DFT results

Formula & Space group & Functional & Result \\
\hline
Sc$_{4}$GeAs$_{2}$P & P2/m, No. 10 & r²SCAN & electric field gradient (EFG) V$_{zz}$ at germanium nuclei 7.77 ×10²¹ V/m²; EFG asymmetry parameter η at the Ge site 0.36; magnitude of e²qQ/h at the Ge site 36.8 MHz; highest Ge NQR frequency 6.07 MHz; electric field gradient (EFG) V$_{zz}$ at phosphorus nuclei 0.39 ×10²¹ V/m²; EFG asymmetry parameter η at the P site 0.10 \\
Mg6NiAg2 & P-62m & r²SCAN & electric field gradient (EFG) V$_{zz}$ at nickel nuclei 1.16 ×10²¹ V/m²; EFG asymmetry parameter η at the Ni site 0.00; magnitude of e²qQ/h at the Ni site 4.56 MHz; highest Ni NQR frequency 2.28 MHz; electric field gradient (EFG) V$_{zz}$ at silver nuclei 0.59 ×10²¹ V/m²; EFG asymmetry parameter η at the Ag site 0.00 \\
Li$_{5}$ThO$_{5}$ & C2/m, No. 12 & r²SCAN & electric field gradient (EFG) V$_{zz}$ at thorium nuclei 65.9 ×10²¹ V/m²; EFG asymmetry parameter η at the Th site 0.30; magnitude of e²qQ/h at the Th site 4957 MHz; highest Th NQR frequency 1462 MHz \\
CaAgAu$_{2}$Al$_{2}$ & P$\bar{3}$m1, No. 164 & r²SCAN & electric field gradient (EFG) V$_{zz}$ at calcium nuclei -0.65 ×10²¹ V/m²; EFG asymmetry parameter η at the Ca site 0.00; magnitude of e²qQ/h at the Ca site 0.639 MHz; highest Ca NQR frequency 0.137 MHz; electric field gradient (EFG) V$_{zz}$ at silver nuclei 2.24 ×10²¹ V/m²; EFG asymmetry parameter η at the Ag site 0.00 \\
AgPdPt$_{2}$O$_{6}$ & Cmmm, No. 65 & r²SCAN & electric field gradient (EFG) V$_{zz}$ at silver nuclei 10.1 ×10²¹ V/m²; EFG asymmetry parameter η at the Ag site 0.81 \\
La$_{2}$YCuS$_{5}$ & Pnma, No. 62 & r²SCAN & electric field gradient (EFG) V$_{zz}$ at yttrium nuclei 1.62 ×10²¹ V/m²; EFG asymmetry parameter η at the Y site 0.32; electric field gradient (EFG) V$_{zz}$ at copper nuclei -1.83 ×10²¹ V/m²; EFG asymmetry parameter η at the Cu site 0.44; magnitude of e²qQ/h at the Cu site 9.75 MHz; highest Cu NQR frequency 5.03 MHz \\
Sr$_{2}$In$_{5}$Sn & I4mm, No. 107 & r²SCAN & electric field gradient (EFG) V$_{zz}$ at strontium nuclei 0.45 ×10²¹ V/m²; EFG asymmetry parameter η at the Sr site 0.58; magnitude of e²qQ/h at the Sr site 3.32 MHz; highest Sr NQR frequency 0.538 MHz; electric field gradient (EFG) V$_{zz}$ at tin nuclei 11.7 ×10²¹ V/m²; EFG asymmetry parameter η at the Sn site 0.00 \\
La4Pd12Sn & Im-3m & r²SCAN & electric field gradient (EFG) V$_{zz}$ at lanthanum nuclei -3.08 ×10²¹ V/m²; EFG asymmetry parameter η at the La site 0.00; magnitude of e²qQ/h at the La site 15.3 MHz; highest La NQR frequency 3.29 MHz; electric field gradient (EFG) V$_{zz}$ at tin nuclei 0.00 ×10²¹ V/m² \\